{"compound": "Ni₃Sb", "space_group": "P6₃/mmc", "system": "biaxially strained by +0.5% in the (0001) plane", "method": "WC", "calculated band gap [eV]": 0.00}
{"compound": "ordered Ge₀.₂Si₀.₈C", "space_group": "Cm", "system": "at the lattice parameters of SnSi₄C₅", "method": "HSE06@PBE", "calculated band gap [eV]": 2.32}
{"compound": "Bi₂WO₆", "space_group": "Cmce", "method": "HSE06@PBE", "calculated band gap [eV]": 1.84}
{"compound": "Mg2SbCl", "space_group": "R3m", "method": "PBE+D3(BJ)", "calculated band gap [eV]": 0.65}
{"compound": "AlBNAs", "space_group": "Pmm2", "system": "at the lattice parameters of AlBNP", "method": "GGA-PBE", "calculated band gap [eV]": 0.00}
{"compound": "Al4Se3S", "space_group": "P3m1", "method": "PBE0", "calculated band gap [eV]": 2.50}
{"compound": "ordered WS₁.₅Se₀.₅", "space_group": "Cm", "method": "vdW-DF-cx", "calculated band gap [eV]": 0.89}
{"compound": "VCrCl₆", "system": "nanosheet, ε_yy = +1%, other strain components zero, y in-plane and ⊥ shortest lattice vector", "method": "r²SCAN", "remark": "doubtful: the cells may differ in a second way, such as a distortion that only some of them made, so their differences needn't come from the stated change", "calculated band gap [eV]": 0.87}
{"compound": "SnSb₂O₆", "space_group": "R3", "system": "+1% axial strain in the [11-20] direction", "method": "HSE06@PBE", "calculated band gap [eV]": 2.26}
{"compound": "AsMn₂SbO₆", "space_group": "R3m", "system": "+3% equibiaxial strain in (0001), other strain components zero", "method": "GGA-PBEsol", "calculated band gap [eV]": 0.00}
{"compound": "Pb₃ZrHf₂O₉", "space_group": "Pmm2", "system": "at the lattice parameters of Pb₃ZrTi₂O₉", "method": "HSEsol", "calculated band gap [eV]": 3.07}
{"compound": "Mg₃Zn₅S₄Se₄", "space_group": "Pm", "system": "-1.5% axial strain in the [010] direction", "method": "HSE06@PBE", "calculated band gap [eV]": 2.88}
{"compound": "BaPbZr₂O₆", "space_group": "Amm2", "method": "PBE0@PBE", "calculated band gap [eV]": 5.78}
{"compound": "CdHgZnS₃", "space_group": "P3m1", "system": "biaxially strained by -1.2% in the (0001) plane", "method": "GW (G0W0 from PBE)", "calculated band gap [eV]": 1.03}
{"compound": "TiNiSi₄", "space_group": "R-3m", "system": "+0.5% axial strain in the [11-20] direction", "method": "GGA-PBE", "calculated band gap [eV]": 0.00}
{"compound": "MgLuIn₃Tl₃", "space_group": "P-4m2", "method": "GGA-PBEsol", "calculated band gap [eV]": 0.00}